First-principles data

r2SCAN+rVV10 predicts that a surface Hf atom (bonded to 6 O, and to N of the adsorbate; 1.5 Å below the adsorbate-free surface's top heavy atom) beside the adsorbed product of the step O-Hf(NEt2)3* + H2O → O-Hf(NEt2)2(OH)* + HNEt2 (earlier: Hf(NEt2)4 binds at O-H and loses NEt2 as HNEt2) on monoclinic HfO2(-111) hydroxylated to 2.3 bridged and 2.3 terminal OH groups/nm² (coverage 0.76 × 10¹⁴ cm⁻²) (remark: the product may have lower forms) has a shortest Hf–O bond length of 2.03 Å, a maximum Hf–O bond length of 2.20 Å and an interatomic distance of the Hf-N bond (substrate to adsorbate) of 2.46 Å.